{"formula": "elementary step Al(C₂H₅)₃* → Al(C₂H₅)₂* + C₂H₅* on Al₃Sc(111) (Al/Sc termination) precovered with 5.2 I per nm²", "case": "slab cell with a surface area of 1.16 nm²", "xc": "r²SCAN+rVV10//rev-vdW-DF2", "remark": "the same calculation in rev-vdW-DF2 missed its lab check on clean surfaces' barriers; the saddle has no imaginary mode on a rigid slab; it binds differently on the clean surface", "change in transition-state energy from the clean surface, with both energies relative to the gas [eV]": 1.03}
{"formula": "reaction H2* → 2 H* on Si-terminated PtSi(011) (axes b < a < c) precovered with 15.8 Si per nm²", "case": "slab cell with a surface area of 1.58 nm²", "xc": "rev-vdW-DF2", "remark": "this method missed its lab check on clean surfaces' barriers; the search may have missed a lower arrangement of the layer; the clean surface was searched harder than the layer", "change in transition-state energy from the clean surface, with both energies relative to the gas [eV]": 0.23}
{"formula": "reaction Si₃H₈* + F* → SiH₃SiH₂SiH₂* + HF* on Si-terminated C54-TiSi₂(111) precovered with 13.2 F per nm²", "case": "slab cell with a surface area of 1.36 nm²", "xc": "r²SCAN+rVV10//rev-vdW-DF2", "remark": "the same calculation in rev-vdW-DF2 missed its lab check on clean surfaces' barriers; the layer has a lower arrangement that the search missed; the barrier may be too high, as the path starts above the reactants' lowest state; the surface itself rearranges; the layer rearranges into a lower form than its reference; the search may have missed a lower arrangement of the layer; may include a further rebuilding of the surface; the layer is metastable; it binds differently on the clean surface", "change in transition-state energy from the clean surface, with both energies relative to the gas [eV]": 0.40}
{"formula": "dissociation of adsorbed HCHO into HCO* and H* on Ru(0001) bearing 1.3 2,3-dimethyl-1,3-butadiene per nm²", "case": "1.59 nm² cell, dmbd: 2,3-dimethylbutadiene", "xc": "optB88-vdW//rev-vdW-DF2", "remark": "the same calculation in rev-vdW-DF2 missed its lab check on clean surfaces' barriers; the clean surface's cell may differ in width", "change in transition-state energy from the clean surface, with both energies relative to the gas [eV]": -0.07}
{"formula": "reaction Ir(C2H4)2(acac)* → Ir(C2H4)(acac)* + C2H4* on Ir(111) precovered with 5.0 C2H5 per nm²", "case": "1.61 nm² cell, acac: acetylacetonate", "xc": "RPBE//rev-vdW-DF2", "remark": "DFT didn't follow the whole path; it binds differently on the clean surface; the clean surface's value is doubtful", "change in transition-state energy from the clean surface, with both energies relative to the gas [eV]": 3.42}
{"formula": "the reaction W(CH3)6* → W(CH3)5* + CH3* on Si-terminated tetragonal WSi2(112) precovered with 14.5 Si per nm²", "case": "1.24 nm² cell", "xc": "r²SCAN+rVV10//rev-vdW-DF2", "remark": "the same calculation in rev-vdW-DF2 missed its lab check on clean surfaces' barriers; the search may have missed a lower arrangement of the layer; it binds differently on the clean surface", "change in transition-state energy from the clean surface, with both energies relative to the gas [eV]": 0.56}
{"formula": "the reaction Rh(hfac)(CO)2* → Rh(CF3C(O)CC(CF3)O)(CO)2* + H* on Rh(211) precovered with 5.6 O per nm²", "case": "1.78 nm² cell, hfac: hexafluoroacetylacetonate", "xc": "rev-vdW-DF2", "remark": "this method missed its lab check on clean surfaces' barriers; it binds differently on the clean surface", "change in transition-state energy from the clean surface, with both energies relative to the gas [eV]": 1.94}
{"formula": "Co(CH₂CHCH₂)(CO)₃(ads) → Co(CH₂CHCH₂)(CO)₂(ads) + CO(ads) on the Si-terminated (111) surface of CoSi₂ at a CH₃ precoverage of 5.4 nm⁻²", "case": "slab cell with a surface area of 1.49 nm²", "xc": "RPBE//rev-vdW-DF2", "remark": "the surface itself rearranges; only an estimate, as no saddle converged; it binds differently on the clean surface", "change in transition-state energy from the clean surface, with both energies relative to the gas [eV]": 0.45}
{"formula": "reaction Cu(hfac)(vtms)* → Cu(CF3C(O)CC(CF3)O)(vtms)* + H* on Al-terminated θ-CuAl2(001) precovered with 13.7 H per nm²", "case": "1.83 nm² cell, hfac: hexafluoroacetylacetonate, vtms: vinyltrimethylsilane, SiC5H12", "xc": "rev-vdW-DF2", "remark": "this method missed its lab check on clean surfaces' barriers; the barrier may be far too high, as the path may not begin at the reactant's lowest pose; the surface itself rearranges; the layer rearranges into a higher form than its reference, and a lower one may exist; may include a further rebuilding of the surface; the clean surface was searched harder than the layer; it binds differently on the clean surface", "change in transition-state energy from the clean surface, with both energies relative to the gas [eV]": 2.12}
{"formula": "Ni(CH₂CHCH₂)₂* → Ni(CH₂CHCH₂)(CH₂CHCH)* + H* on the Ni-terminated δ-Ni₂Si(100) surface (b < a < c setting) with 13.4 Si/nm² preadsorbed", "case": "slab cell with a surface area of 1.05 nm²", "xc": "RPBE//rev-vdW-DF2", "remark": "the surface itself rearranges; it binds differently on the clean surface", "change in transition-state energy from the clean surface, with both energies relative to the gas [eV]": 0.09}
{"formula": "the reaction NbBr5* + Si* → NbBr4* + SiBr* on Si-terminated NbSi2(10-12) precovered with 13.7 Si per nm²", "case": "1.53 nm² cell", "xc": "r²SCAN+rVV10//rev-vdW-DF2", "remark": "the same calculation in rev-vdW-DF2 missed its lab check on clean surfaces' barriers; the layer has a lower arrangement that the search missed; the surface itself rearranges", "change in transition-state energy from the clean surface, with both energies relative to the gas [eV]": 1.39}
{"formula": "reaction Mo(N(CH3)2)4* → Mo(CH3NCH2)(N(CH3)2)3* + H* on Si-terminated tetragonal MoSi2(112) precovered with 4.8 I per nm²", "case": "slab cell with a surface area of 1.65 nm²", "xc": "optB88-vdW//rev-vdW-DF2", "remark": "the same calculation in rev-vdW-DF2 missed its lab check on clean surfaces' barriers; the layer rearranges into a higher form than its reference, and a lower one may exist; it binds differently on the clean surface", "change in transition-state energy from the clean surface, with both energies relative to the gas [eV]": 1.45}
{"formula": "reaction Ru(acac)2(CO)2* → Ru(acac)2(CO)* + CO* on Al-terminated RuAl(100) precovered with 11.2 H per nm²", "case": "1.61 nm² cell, acac: acetylacetonate", "xc": "optB88-vdW//rev-vdW-DF2", "remark": "the same calculation in rev-vdW-DF2 missed its lab check on clean surfaces' barriers; it binds differently on the clean surface", "change in transition-state energy from the clean surface, with both energies relative to the gas [eV]": -2.00}
{"formula": "the reaction MoOCl3* + Si* → MoOCl2* + SiCl* on Mo(110) precovered with 10.7 Si per nm²", "case": "1.12 nm² cell", "xc": "r²SCAN+rVV10//rev-vdW-DF2", "remark": "the same calculation in rev-vdW-DF2 missed its lab check on clean surfaces' barriers; the surface itself rearranges", "change in transition-state energy from the clean surface, with both energies relative to the gas [eV]": 2.54}
{"formula": "TiCl₄* dissociation into TiCl₃* and Cl* on Al-terminated Al₃Ti(110) with 17.1 preadsorbed H atoms per nm²", "case": "slab cell with a surface area of 1.4 nm²", "xc": "optB88-vdW//rev-vdW-DF2", "remark": "the same calculation in rev-vdW-DF2 missed its lab check on clean surfaces' barriers; the search may have missed a lower arrangement of the layer; it binds differently on the clean surface", "change in transition-state energy from the clean surface, with both energies relative to the gas [eV]": 0.50}
{"formula": "the reaction Ni(iPr-dad)2* → Ni(CH3CH(CH3)NCHCHNC(CH3)CH3)(iPr-dad)* + H* on Ni/Si-terminated NiSi(111) precovered with 3.9 I per nm²", "case": "1.54 nm² cell, iPr-dad: 1,4-diisopropyl-1,4-diazabutadiene", "xc": "optB88-vdW//rev-vdW-DF2", "remark": "the same calculation in rev-vdW-DF2 missed its lab check on clean surfaces' barriers; it binds differently on the clean surface", "change in transition-state energy from the clean surface, with both energies relative to the gas [eV]": 0.60}
{"formula": "dissociation of adsorbed SiH₃N(CH₃)₂ into adsorbed N(CH₃)₂ and SiH₃ on the Si-terminated TaSi₂(101̄2) surface precovered with 11.8 silicon atoms per nm²", "case": "slab cell with a surface area of 1.53 nm²", "xc": "r²SCAN+rVV10//rev-vdW-DF2", "remark": "the same calculation in rev-vdW-DF2 missed its lab check on clean surfaces' barriers; it binds differently on the clean surface", "change in transition-state energy from the clean surface, with both energies relative to the gas [eV]": 0.75}
{"formula": "Si₂Cl₆ decomposition (Si₂Cl₆* → 2 SiCl₃*) on Si-terminated Mo₃Si(110) predosed with 3.0 CO per nm²", "case": "slab cell with a surface area of 1.35 nm²", "xc": "optB88-vdW//rev-vdW-DF2", "remark": "the same calculation in rev-vdW-DF2 missed its lab check on clean surfaces' barriers; DFT didn't follow the whole path; it binds differently on the clean surface; the clean surface's value is doubtful", "change in transition-state energy from the clean surface, with both energies relative to the gas [eV]": 0.23}
{"formula": "H loss from adsorbed AlH(CH₃)₂ to give Al(CH₃)₂* and H* on the Al/Ir termination of IrAl(110) in the presence of preadsorbed Ir (15.6 atoms nm⁻²)", "case": "slab cell with a surface area of 1.02 nm²", "xc": "RPBE//rev-vdW-DF2", "remark": "the clean surface was searched harder than the layer; the clean surface's value is doubtful", "change in transition-state energy from the clean surface, with both energies relative to the gas [eV]": -0.16}
{"formula": "reaction Si3H8* → SiH3SiH2SiH2* + H* on Si-terminated MnP-type RhSi(011) (axes b < a < c) precovered with 4.4 CH2CHCH2 per nm²", "case": "slab cell with a surface area of 1.58 nm²", "xc": "rev-vdW-DF2", "remark": "this method missed its lab check on clean surfaces' barriers; the layer rearranges into a higher form than its reference, and a lower one may exist; the clean surface was searched harder than the layer; it binds differently on the clean surface", "change in transition-state energy from the clean surface, with both energies relative to the gas [eV]": 2.20}
{"formula": "reaction Al(CH3)3* → Al(CH3)2* + CH3* on Al/Ni-terminated NiAl(110) precovered with 3.0 Me-amd per nm²", "case": "1.64 nm² cell, Me-amd: N,N'-dimethylacetamidinate", "xc": "RPBE//rev-vdW-DF2", "remark": "the saddle has no imaginary mode on a rigid slab; it binds differently on the clean surface; the clean surface's cell may differ in width", "change in transition-state energy from the clean surface, with both energies relative to the gas [eV]": 3.30}